| Compound | Space group | Case | Theory | Remark | Result |
|---|---|---|---|---|---|
| Nb5Si3 | Fmmm | Hf substituting for Nb (4-fold site), 1 in 20 | v2-sregTM | - | density of states within about 0.4 eV of the Fermi energy 0.387 states/eV per atom |
| Ti$_{5}$MoCu$_{2}$ | I4/mmm, No. 139 | neutral Ti vacancy (next to 4 Cu, 2 Mo and 8 Ti), 32-site supercell | PBEsol | - | density of states within about 0.4 eV of the Fermi energy 1.207 states/eV per atom |
| GeSSe | P2$_{1}$/c, No. 14 | - | SCAN+rVV10 | doubtful | hole effective mass (harmonic mean over directions) 0.766 m₀ |
| InGa$_{3}$N$_{4}$ | Pmm2, No. 25 | O substituting for N (next to 2 Ga and 2 In), 1 in every 16 substituted | PBEsol | doubtful | ΔE$_{sub}$ -1.7 eV |
| Co$_{5}$PdHfGe$_{4}$ | Amm2, No. 38 | - | rMS-RPBEl | doubtful: it includes the strain energy of another functional's geometry | mixing energy relative to Co$_{6}$HfGe$_{4}$ and Pd$_{6}$HfGe$_{4}$ in the P$\bar{6}$m2 structure 27.76 meV/atom |
| FeIrGa | P-62m | (10-10) surface, 16.4 Å film | PBEsol+DMFT | - | largest persistent d-electron local moment in the paramagnet 2.441 μ_B; highest instantaneous on-site magnetic moment of the d electrons 2.729 μ_B |
| BaBi$_{2}$Al$_{2}$O$_{7}$ | R32, No. 155 | Ge substituting for Bi, 1 in every 8 substituted | r2SCAN | - | computed maximum gap around the Fermi energy 1.558 eV; computed energy gap between occupied and unoccupied states 1.558 eV |
| PbZnTe2 | - | neutral Zn vacancy in a sheet, 36-atom cell | r2SCAN | doubtful | net spin magnetic moment per cell 0.499 μ_B; maximum local spin moment 0.039 μ_B |
| CrRh$_{7}$ | Fm$\bar{3}$m, No. 225 | - | HSEsol | - | density of states within about 0.4 eV of the Fermi energy 0.768 states/eV per atom; electron spin polarization in an energy window around E$_{F}$ 11.55 %; maximum local spin moment 3.350 μ_B |
| CrNiMo$_{2}$B$_{2}$ | Pnc2, No. 30 | - | HISS | - | density of states within about 0.4 eV of the Fermi energy 0.366 states/eV per atom |
| Fe$_{3}$Pt$_{2}$Ni(010) surface | C2/m, No. 12 | thickness t = 7.9 Å | r2SCAN+rVV10 | - | computed E$_{g}$ 0.0 eV |
| ZrNi$_{2}$Si$_{2}$ | I4/mmm, No. 139 | Li substituting for Si, 1 in every 10 substituted | BEEF-vdW | - | density of states within about 0.4 eV of the Fermi energy 0.652 states/eV per atom |
| K5AuBi2 | R-3m | neutral K vacancy (next to 6 Bi and 8 K), 32-atom cell, from the pure elements | PBEsol | - | defect formation energy 0.9 eV |
| MgHg$_{2}$ZnSe$_{4}$ | I$\bar{4}$2m, No. 121 | - | AM05 | - | electron effective mass 0.05 m₀ |
| HfSc$_{2}$Ru$_{2}$Ga | I4/mmm, No. 139 | - | r2SCAN | - | density 8.704 g/cc; average nearest-neighbor distance ⟨d$_{NN}$⟩ 2.767 angstrom; unit-cell edge length a 4.631 angstrom; lattice constant c 19.23 angstrom; average distance between Sc and its 14 nearest neighbours 3.003 angstrom; average distance between Hf and its 14 nearest neighbours 3.003 angstrom |
| ZrZnGa$_{2}$ | P4/mmm, No. 123 | neutral Zn vacancy, 32-atom supercell, elemental reference states | r2SCAN | doubtful | defect formation energy 0.7 eV |
| SrSn$_{2}$Ge$_{2}$(10$\bar{1}$1) surface | P$\bar{3}$m1, No. 164 | thickness t = 10.6 Å | LDA | doubtful: it includes the strain energy of another functional's geometry | surface energy σ 0.6 J/m^2 |
| Pb$_{2}$HgS$_{3}$(100) surface | C2/m, No. 12 | thickness t = 6.0 Å | HISS+SOC | - | computed min. direct gap 0.490 eV |
| SrCu$_{2}$As$_{2}$(100) surface | P4/nmm, No. 129 | thickness t = 4.2 Å | HSE06 | - | density of states within about 0.2 eV of the Fermi energy 0.318 states/eV per atom |
| Cu$_{2}$Al$_{3}$ | P$\bar{3}$m1, No. 164 | - | HSE12s | - | density of states within about 0.4 eV of the Fermi energy 0.234 states/eV per atom |
| SnGe$_{5}$S$_{4}$Se$_{8}$ | - | two-dimensional crystal | HSE06 | - | computed E$_{g}$ 0.8 eV |
| beta-bismuth tantalate | - | Zn substituting for Ta (site 1 of 2), 1 in every 4 substituted | EV93 | - | net spin magnetic moment per cell 0.998 μ_B; maximum local spin moment 0.200 μ_B |
| SrMgLaIn | - | (110) slab, ≈14 Å thick, In → Pb substitution at the outermost In sites | vdW-DF2 | - | computed E$_{g}$ 0.0 eV |
| AuCu6Sn5 | Pm | - | r2SCAN+rVV10+SOC | - | density of states within about 0.4 eV of the Fermi energy 0.350 states/eV per atom |